Calculations on the (0001) surface of Fe2Mn [P-3m1] (17.9 Å film) with GGA-PBEsol (remark: not the ground state; doubtful) yield a surface energy σ of 2.7 J m-2.
Calculations on the (100) surface of ZrSiO4 [I-4m2] (7.4 Å film) with HSE06@PBE yield a conduction band minimum below the vacuum level of 2.2 eV.
Calculations on a (001)-oriented cubic Pd surface [Fm-3m] (9.7 Å thin film) with GGA-PBEsol yield a work function of 5.2 eV. Measurements on Pd (Fm-3m) find a work function of 4.96 eV (298 K, photoelectric).
With HSEsol, we obtain for SrMn2O4 [C2/c] a calculated max. energy gap near E<sub>F</sub> of 3.756 eV, a calculated occupied-unoccupied gap of 3.756 eV and a maximum spin magnetic moment on a single atom of 3.217 Bohr magnetons.
Calculations on the (010) surface of YZrPt2 [Amm2] (3.5 Å film) with GGA-PBEsol yield a DOS near E<sub>F</sub> (about ±0.2 eV) of 0.725 states/eV per atom.
With MACE-MPA-0 (machine-learned potential), we obtain for a neutral S interstitial in Sc2O2S [P63/mmc] (30-atom cell, from the pure elements) a formation enthalpy of 3.2 eV.
With GGA-PBEsol, we obtain for the (001) surface of orthorhombic PtSi [Pnma] (11.9 Å film) a work function of 4.8 eV. Experimentally, PtSi (Pnma) has a work function of 4.97 eV.
With GGA-PBEsol, we obtain for GaAlAsP [I212121] an average bond length from As to its 4 closest atoms of 2.449 Å.
Calculations on a Ga atom occupying a Sn lattice site in Sr2RuSnO6 [I4/m] (substitution level 1/4) with GGA-PBEsol yield a DOS near E<sub>F</sub> (about ±0.4 eV) of 0.328 states/eV per atom, a spin polarization near the Fermi level of -76.89 %, a total spin moment per cell of 9 Bohr magnetons and a maximum spin magnetic moment on a single atom of 1.161 Bohr magnetons.
Calculations on a film with its surfaces parallel to the (0001) planes of Mg<sub>3</sub>Au (approximately 8 Å thick) with GGA-PBE yield a DOS near E<sub>F</sub> (about ±0.2 eV) of 0.420 states/eV per atom.
Calculations on the (110) surface of rock-salt MgS [Fm-3m] (11.0 Å film) with r²SCAN+D3(BJ) yield an ionisation energy of 5.3 eV.
Calculations on a (11-20)-oriented trigonal CaGaGeH surface [P3m1] (6.2 Å thin film) with LAK yield a calculated band gap of 0.5 eV.
With r2SCAN meta-GGA, we obtain for a (10-10)-oriented trigonal In<sub>6</sub>PN<sub>5</sub> surface [P31m] (10.9 Å thin film) an ionisation energy of 5.1 eV.
With GGA-PBE, we obtain for the (100) surface of ZrO2 [P42/nmc] (5.3 Å film) (remark: doubtful: it includes the strain energy of another functional's geometry) a surface energy σ of 1.5 J m-2. Measurements on ZrO2 (tetragonal, P42/nmc) find a mean surface energy of 0.9 J/m² (nanostructure, surface enthalpy, nanocrystalline samples, area from XRD crystallite size, oxide melt solution calorimetry).
With DFT-LDA, we obtain for a (11-20)-oriented wurtzite MgTe surface (4.6 Å thin film) a calculated band gap of 3.0 eV. In experiments on bulk MgTe (β, wurtzite, P63mc), the band gap is 3.49 eV (direct).
With MACE-MPA-0 (machine-learned potential), we obtain for monoclinic InGaScAlO<sub>6</sub> [Cm] (remark: doubtful: the cell and its end members may not have kept one structure) a ΔH<sub>mix</sub> relative to InGaAl<sub>2</sub>O<sub>6</sub> (Cm) and InGaSc<sub>2</sub>O<sub>6</sub> (Cm) of 48.19 meV/atom.